Task: estimate the r2SCAN+rVV10 result for a neutral S atom on Si's site in clean Si(001)-2×1 capped by two atomic layers of Ge (slab model with a 2.36 nm² lateral cell).
Answer: mean sulfur–host bond length in the third atomic layer between the dimer rows 2.51 angstrom, mean nearest-neighbour S–host distance in the third atomic layer, below a dimer row 2.43 angstrom, mean host–S bond length for substitutional S in the fourth atomic layer between the dimer rows 2.37 angstrom and mean S–host bond distance at a ninth-layer site 2.46 angstrom

Task: estimate the r2SCAN+rVV10 result for a neutral S atom on Si's site in clean Si(001)-2×1, strained by −1.5% in its plane (2.29 nm² cell) (remark: includes a rearrangement of the surface).
Answer: mean S–host bond length at a layer-4 site under a dimer row 2.20 angstrom